Computed values

## a free-standing (101) film of 6 cation layers cut from anatase (I41/amd) TiO2, 2×1 cell, bare, doped with 1 Ge for Ti per 39 Å² cell, dopants in the second cation layer
PBEsol on r²SCAN+rVV10 geometries results
remark: the same calculation in r2SCAN+rVV10 missed its lab check
segregation energy from the film's middle (negative if favorable): -0.025 eV per Ge

## T-phase (P42/nmc) Hf0.5Zr0.5O2 (101) film with 6 layers of metal ions and vacuum on both sides, indexed on a 3.6 × 3.6 × 5.2 Å cell, Hf and Zr in alternate planes, with 2 H2O taken up on each face, doped with 1 Ge for Hf per 45 Å² cell, dopants in the outermost cation layer at the face with the higher vacuum level before doping
r²SCAN on r²SCAN+rVV10 geometries results
remark: the same calculation in r2SCAN+rVV10 missed its lab check
segregation energy from the film's middle (negative if favorable): -0.286 eV per Ge

## T-phase (P42/nmc) ZrO2 (101) film with 6 layers of metal ions and vacuum on both sides, indexed on a 3.6 × 3.6 × 5.2 Å cell, with 2 H2O taken up on each face, doped with 1 Ge for Zr per 45 Å² cell, dopants in the outermost cation layer
r²SCAN on r²SCAN+rVV10 geometries results
remark: the same calculation in r2SCAN+rVV10 missed its lab check
segregation energy from the film's middle (negative if favorable): -0.466 eV per Ge